Formula  Symmetry  System  Method  Remark  Result
a-InGaZnO (In:Ga:Zn = 1:3:6)  -  nearest metal to an H on metal at an O vacancy holding one H (charge -1; with two electrons trapped on metals)  r2SCAN ΔSCF  not checked against measurements; a learned potential made the glass; some sites may ionize in a larger cell; some sites include a lasting rearrangement of the glass; most sites are probably less stable than at charge +1  1-standard-deviation spread of the Zn 2p XPS chemical shift over the 4 sites at which that atom is zinc 0.14 eV
zinc-blende GeSi  F-43m  K on Ge's site  DD-RSH-CAM  a further charge may be stable; a charge may not be stable  lowest stable charge state q -1 e